Simulation summary

PET-MAD-S 1.6 (machine-learned potential) run on CsMg₂Hg₂As₃ (space group Pmmm, orthorhombic) finished: lowest optical phonon at the zone centre (negative if imaginary) = -30.36 cm⁻¹
PET-MAD-S 1.6+D3(BJ) (machine-learned potential) run on C₄H₅BrN₂O (space group P1̄, triclinic), 2 GPa finished: lowest optical phonon at the zone centre (negative if imaginary) = 51.60 cm⁻¹
DFT (PBEsol) run on barium antimonate (space group P3̄1m, trigonal), in the PbSb₂O₆ lattice finished: lowest optical phonon at the zone centre (negative if imaginary) = 98.91 cm⁻¹, mean electronic relative permittivity = 3.599, long-wavelength refractive index (mean over directions) = 1.897, birefringence (extraordinary less ordinary index) = -0.150
optPBE-vdW run on Zr2WAl (space group P4/mmm) finished: lowest optical phonon at the zone centre (negative if imaginary) = 128.0 cm⁻¹
PET-MAD-S 1.6 (machine-learned potential) run on NaAgZn2F6 (space group P4/mmm) finished: lowest optical phonon at the zone centre (negative if imaginary) = -86.71 cm⁻¹
PET-OMAD-S (machine-learned potential) run on HfNbCSi (space group P3̄m1, trigonal) finished: lowest optical phonon at the zone centre (negative if imaginary) = 82.28 cm⁻¹
MACE-MPA-0 (machine-learned potential) run on CoFePtNi (space group P4mm, tetragonal) finished: lowest optical phonon at the zone centre (negative if imaginary) = 125.8 cm⁻¹
DFT-LDA run on AgMnF₃ (space group Pm3̄m, cubic) finished: lowest optical phonon at the zone centre (negative if imaginary) = 22.78 cm⁻¹
rVV10 run on Mn₂Rh₃Ge (space group P3̄m1, trigonal) finished: lowest optical phonon at the zone centre (negative if imaginary) = 138.8 cm⁻¹
r2SCAN meta-GGA run on Rb₂MgCaF₆ (space group Fm3̄m, cubic) finished: lowest optical phonon at the zone centre (negative if imaginary) = 86.17 cm⁻¹
PET-MAD-S 1.6 (machine-learned potential) run on CaAu₂SiS₄ (space group I222, orthorhombic) finished: lowest optical phonon at the zone centre (negative if imaginary) = 32.69 cm⁻¹
SevenNet-l3i5 (machine-learned potential) run on CoNiV₂As₄ (space group P3̄m1, trigonal) finished: lowest optical phonon at the zone centre (negative if imaginary) = 86.09 cm⁻¹
SevenNet-l3i5 (machine-learned potential) run on Ca₃HfMn₂O₉ (space group P3̄m1, trigonal) finished: lowest optical phonon at the zone centre (negative if imaginary) = -182.2 cm⁻¹
optB88-vdW run on AlB2-type tantalum diboride (space group P6/mmm, hexagonal), +3.6% [112̄0] uniaxial strain finished: lowest optical phonon at the zone centre (negative if imaginary) = 330.3 cm⁻¹
PET-OMat-S (machine-learned potential) run on CoInNi₄ (space group Pm, monoclinic) finished: lowest optical phonon at the zone centre (negative if imaginary) = 75.40 cm⁻¹
SevenNet-0 (machine-learned potential) run on Ge₂SeTe (space group Cm, monoclinic) finished: lowest optical phonon at the zone centre (negative if imaginary) = 70.05 cm⁻¹